Calculated properties

a-HfO₂ slab with 6.7 surface OH per nm², reaction O-H* + HfCp2Me2 → O-Hf(C5H5)Me2* + CpH (HfCp2Me2 = bis(cyclopentadienyl)dimethylhafnium) at a full inhibitor layer of acetylacetone (enol) (bound by Hacac + OH* → C5H7O2* + H2O; 3.3 per nm²), 1.19 nm² supercell, gas pressure 10 Pa
functional: transition-state theory on HSE06-D3(BJ)//r2SCAN+rVV10
remark: not checked against measurements; from a constrained structure, not a true saddle; one patch of a glass that a learned potential made; the final products' energy is unknown; with estimated vibrations
log10 of the site-normalized net reaction rate in s⁻¹ at 150 °C, with competing channels neglected: -45.3
log10 of the site-normalized net reaction rate in s⁻¹ at 250 °C, with competing channels neglected: -37.2
log10 of the site-normalized net reaction rate in s⁻¹ at 350 °C, with competing channels neglected: -31.6